Calculated properties

## CuInSeS (I212121)
HSE06 results
lattice thermal conductivity in its best direction at 300 K by the Boltzmann equation in HSE06: 5.77 W/(m K)